compound; symmetry; functional; result
LaFe9Ge4; I4/mcm; r²SCAN; N(E_F) 0.61 per eV per atom
CuNi2Co3S8; R3m, no. 160; r²SCAN; "average QTAIM charge of Cu 0.60 e; average QTAIM charge of Ni 0.64 e; average QTAIM charge of Co 0.78 e; average QTAIM charge of S -0.53 e"